DFT results

We ran HSEsol on TiLaO3 in Imma and found that its mean density of states in a window of roughly ±0.2 eV centred on E_F is 0.338 states/eV per atom.
We ran HSE06 on AgTiHf in I4mm and found that its mean density of states in a window of roughly ±0.2 eV centred on E_F is 0.304 states/eV per atom and its Fermi velocity averaged over the Fermi surface is 5.744 10⁵ m/s.
When Ni2FeTa in P4/mmm is calculated with WC, the mean density of states in a window of roughly ±0.2 eV centred on E_F is 0.847 states/eV per atom, the Fermi velocity averaged over the Fermi surface is 1.847 10⁵ m/s, the degree of spin polarisation around E_F is -83.26 % and the largest atomic spin magnetic moment is 1.002 Bohr magnetons.
We ran r2SCAN on GaCoFe in I4mm and found that its mean density of states in a window of roughly ±0.2 eV centred on E_F is 0.532 states/eV per atom, its Fermi velocity averaged over the Fermi surface is 4.631 10⁵ m/s, its degree of spin polarisation around E_F is -46.15 % and its largest atomic spin magnetic moment is 2.842 Bohr magnetons.